First-principles data

Calculations on a neutral bismuth vacancy (VBi) (12-fold site) in tetragonal La7Bi3N2 [I4/mmm, tetragonal] (24-atom supercell, referenced to the pure elements) with r²SCAN+SOC (remark: doubtful: it includes the strain energy of another functional's geometry) yield a defect formation energy of 4.1 eV.